PBEsol predicts that the band of the symmetric C-H stretch of CH3 bonded to C (mixed with the antisymmetric C-H stretch of CH3 bonded to O; 2 modes per cell) at the reacting site after the step Si-H* + Hf(MeCp)2Me(OMe) → Si-Hf(MeCp)2(OMe)* + CH4 on Si(100)-(2×1), with one H on each dimer atom (1.2 nm² cell) (remark: not checked against measurements; the product may have lower forms) has an infrared band strength per cell for out-of-plane polarisation of 21 km/mol. r2SCAN+rVV10 gives the band of the O-H stretch of OH bonded to Hf (the highest in wavenumber of 3 such; one mode per cell) at the reacting site before the step Hf-O-H* + Zr(NMe2)4 → Hf-O-Zr(NMe2)3* + HNMe2 (earlier: HfCl4 binds at O-H and loses Cl as HCl, then H2O replaces the grafted group's Cl with OH, releasing HCl (three times)) on (101) surface of α-cristobalite SiO2 with 4.9 Q³ silanols/nm² (1.6 nm² cell) (remark: not checked against measurements) an infrared band strength per cell for out-of-plane polarisation of 100 km/mol. PBEsol predicts that the band of the Si-H stretch of SiH2 bonded to two O (the lower in wavenumber of 2 such; one mode per cell) at the reacting site after the step O-H* + O-SiH2(NEt2)* → (O)2SiH2* + HNEt2 (earlier: SiH2(NEt2)2 binds at O-H and loses NEt2 as HNEt2) on OH-terminated amorphous InGaZnO4 (6.9 OH nm⁻²) (1.2 nm² cell) (remark: not checked against measurements; one small patch, and a learned potential made the glass; the product may have lower forms; rough, from few k-points) has a sum of the two in-plane components of the infrared intensity per cell of 360 km/mol.